According to HISS, a sheet of Mg2MnCl6 has a calculated widest gap near the Fermi level of 6.080 eV, a calculated gap between filled and empty levels of 6.080 eV and a largest spin moment on one atom of 4.645 μB.